Calculated properties

When acidic Si-O hydrolysis of SiF$_3$-OZr(OH)$_3$ (Zr silicate cluster) with H$_3$O⁺(aq) (1 M etchant, 3 more waters treated explicitly, associative channel) is calculated with ωB97M-V/SMD//B3LYP-D4 (remark: this method missed its lab check; includes the metal's uptake of water; the metal may hold too few waters; forms with a further bridge, which can be much lower, were left out), the electronic energy change on forming the reactant complex from the isolated reactants is -134.1 kJ mol⁻¹, the electronic energy change from the isolated reactants to the first TS (silicon–oxygen bond formation and hydrogen transfer) is -88.7 kJ mol⁻¹, the electronic energy of the first intermediate (adduct) relative to the separated reactants is -129.2 kJ mol⁻¹, the E$_{el}$(TS2, H transfer) − E$_{el}$(separated reactants) is -85.0 kJ mol⁻¹, the electronic energy ΔE of intermediate 2 (adduct) referenced to the free reactants is -117.8 kJ mol⁻¹ and the electronic energy of TS3 (Si-O bond cleavage) relative to the separated reactants is -86.0 kJ mol⁻¹.

When the second transition state in the aqueous cleavage of the Sn-N bond of Sn(OH)3-NHSn(OH)3 (a cluster model of the oxidised surface of a nitride of Sn) by F⁻ (3 further explicit waters, etchant at 1 mol/L, a path on which the metal first binds the new group; at this point: Sn-N breaks) is calculated with ωB97M-V/SMD//B3LYP-D4, the Sn-N Wiberg bond order (bond to the leaving group) is 0.06.

We ran r²SCAN with semicore states on an O atom (bonded to 3 Ga and 1 Zn at 1.90 to 2.05 Å) in a-GaZnO (Ga:Zn = 2:1) (quenched structure 4, no defects) (remark: such values missed their lab check; a learned potential made the glass) and found that its ¹⁷O quadrupole coupling constant (C_Q) is 2.00 MHz.

When tetragonal P42/nmc ZrO$_2$ with La substituting 12.5% of the cation sites and charge-compensating vacancies on 3.12% of the O sites (ε$_{xx}$ = ε$_{yy}$ = 0% referred to the polar phase's (111) plane, this phase's own lowest-energy orientation, one SQS realization, Zr$_{28}$La$_4$O$_{62}$) is calculated with r²SCAN+rVV10 (remark: this method missed its lab check; the polar phase is strongly distorted), the total energy difference with respect to the Pca2_1 ferroelectric film is -29.6 meV per formula unit.

When a missing Si atom close to the Al$_2$O$_3$/Si(001) heterointerface (8.6 Å into the Si from interface 2, the lower (001) face of Si against Al2O3, at a site bonded to 4 Si) is calculated with HSE06 hybrid DFT (remark: one site in one model; a nearby site is lower; a lower state of another sort isn't counted; not converged with the cell's size; this method missed its lab check), the effective correlation energy U_eff at charge state -2 is 0.44 eV.

When an isolated Zn adatom at the A step of stepped Os(0001) (square microfacet) is calculated with transition-state theory on r²SCAN+rVV10 (remark: this method missed its lab check on barriers), the per-path rate constant for hopping along the foot of the step at 25 °C is 330 s⁻¹, the per-path rate constant for hopping along the foot of the step at 100 °C is 36000 s⁻¹, the per-path rate constant for hopping along the foot of the step at 250 °C is 7.6e+06 s⁻¹ and the per-path rate constant for hopping along the foot of the step at 400 °C is 1.5e+08 s⁻¹.

When an O substitutional on N complexed with a Ti substitutional on Al (ON–TiAl) in wurtzite AlN (space group P6$_3$mc, No. 186) (charge -1, spin 3/2, about C1 symmetry, nucleus: Al with 1 O at 1.80 Å and 3 N at 1.86 to 1.88 Å, 3.21 Å from the atom with the most spin) is calculated with r²SCAN on HSE06 geometries (remark: the isotropic part lacks core polarization), the a$_{iso}$(²⁷Al) is 9.30 MHz and the ²⁷Al anisotropic hyperfine constant b (A∥ = a + 2b) is 0.57 MHz.

When a short-circuited TiN(111)/HfO$_2$(001)/TiN(111) capacitor with a polar Pca2_1 film and Ti-terminated electrodes (8 cation planes thick, rock-salt TiN strained to fit the film, abrupt single-domain model, polarization counted from cubic fluorite, with 1/2 O removed and 1/2 F added for each outermost cation at its top interface, polarized away from the top interface) is calculated with TASK on r²SCAN+rVV10 geometries (remark: not checked against measurements), the out-of-plane electric field E$_z$ inside the film (negative if antiparallel to P) is -0.3 MV/cm.